Computed values

| Formula | Symmetry | Case | Theory | Remark | Valence band maximum below the vacuum level [eV] |
|---|---|---|---|---|---|
| (11-20) BiInSe2 surface | No. 160 | film thickness 8.4 Å | HLE17 | - | 5.71 |
| (110) Cl2IRbSn surface | No. 11 | film thickness 9.2 Å | LDA | - | 6.31 |
| (010) AgGaSe3Zn surface | No. 8 | film thickness 8.0 Å | HSE06 | - | 6.24 |
| Ga6P5As | P31m | (10-10) surface, 17.4 Å film | r²SCAN | - | 5.40 |
| Pb5CdS6 | P-3m1 | (10-10) surface, 10.7 Å film | MS-PBEl | - | 4.83 |
| (001) F5KZr surface | No. 71 | film thickness 9.1 Å | vdW-DF2 | - | 9.94 |
| PaCl4 | I41/amd | (001) surface, 9.4 Å film | r²SCAN | - | 5.01 |
| (11-20) Cl6CsMgTl surface | No. 149 | film thickness 13.3 Å | PBEsol | - | 7.12 |
| (001) CaO2Zn surface | No. 62 | film thickness 5.3 Å | HSE06 | - | 6.60 |
| bismuth selenobromide | - | neutral missing bismuth atom in a sheet, calculated in a cell of 36 atoms | HSE12s | doubtful | 7.20 |
| (11-20) HfN2Zn surface | No. 166 | film thickness 5.0 Å | r²SCAN | - | 4.11 |
| (001) lanthanum orthoantimonate surface | No. 15 | film thickness 10.2 Å | r²SCAN | - | 5.85 |
| F2O6P2Zr | No. 164 | two-dimensional crystal, layer count 2 | rev-vdW-DF2 | - | 8.20 |
| AgCl2Cs | - | film with its surfaces parallel to the (001) planes, roughly 11 Å in thickness, outermost Ag sites occupied by Au | r²SCAN | - | 5.33 |
| ilmenite-type ZnGeO3 | R-3 | (10-11) surface, 8.2 Å film | r²SCAN+D3(BJ) | - | 7.42 |
| InSbSe3 | P3m1 | sheet, 3 layers | HLE17 | doubtful | 5.94 |
| (100) K2NiF4-type strontium orthotitanate surface | - | film thickness 9.7 Å | r²SCAN | - | 4.12 |
| (001) ordered Mg0.5Zn0.5SiO3 surface | No. 15 | film thickness 7.4 Å | HSE06 | - | 7.30 |
| (010) AsBa2GaSn surface | No. 11 | film thickness 6.9 Å | HSE06 | - | 3.50 |
| InGaSTe | - | sheet | r²SCAN | doubtful | 6.31 |
| (100) Cu2GeS2Te surface | No. 44 | film thickness 7.8 Å | PBEsol | - | 4.99 |
| (001) lutetium(III) telluride surface | No. 70 | film thickness 12.6 Å | r²SCAN | - | 5.25 |
| (100) CuGe2O7Sr2 surface | No. 113 | film thickness 12.4 Å | PBEsol | - | 4.65 |
| (010) BiGaIn2S6 surface | No. 11 | film thickness 3.8 Å | PBEsol | - | 6.35 |
| (11-20) ordered Rb0.5Na0.5HgBr3 surface | No. 148 | film thickness 7.1 Å | HSE12s+SOC | doubtful: the cells may differ in a second way, such as a distortion that only some of them made, so their differences needn't come from the stated change | 7.48 |
| Mo2Se3Te | - | sheet | r²SCAN | doubtful | 5.64 |
| Na2PdSe2 | Cmc21 | (100) surface, 7.4 Å film | PBEsol | - | 3.75 |
| (001) CdPb2S3 surface | No. 71 | film thickness 12.1 Å | PBEsol | - | 4.54 |
| (010) N3WY surface | No. 26 | film thickness 5.9 Å | HISS | - | 6.35 |
| (001) CrLa2O6 surface | No. 15 | film thickness 8.0 Å | r²SCAN | - | 5.20 |
| (101) H4Na2Pd surface | No. 139 | film thickness 12.3 Å | PBEsol | - | 5.02 |
| (100) B3N2P surface | No. 119 | film thickness 8.3 Å | r²SCAN | - | 4.67 |